Calculations on a Hf vacancy in baddeleyite-type hafnium oxide (charge -1, spin 1/2, about C1 symmetry, nucleus: Hf with 7 O at 2.04 to 2.36 Å, 3.3 Å from the atom with the most spin) with r2SCAN on HSE06 geometries (remark: the state is in doubt; the isotropic part lacks core polarization) yield an isotropic component of the ¹⁷⁷Hf hyperfine tensor of -4.38 MHz and a ¹⁷⁷Hf anisotropic hyperfine parameter b (A∥ = a + 2b) of 0.16 MHz.